Calculated properties

Compound; Space group; Functional; Remark; top zone-centre optical mode [cm^-1]
cubic ScNi2; Fd-3m, cubic; optPBE-vdW; without LO-TO splitting; 320
trigonal Pd3AgCu4In4; P3m1, trigonal; PET-OMat-S (machine-learned potential); without LO-TO splitting; 177
tetragonal PdAgSn4; P4/mmm, tetragonal; PBEsol; without LO-TO splitting; 154
Ba3SiAlSn2; Imm2; PET-MAD-S 1.6 (machine-learned potential); without LO-TO splitting; 377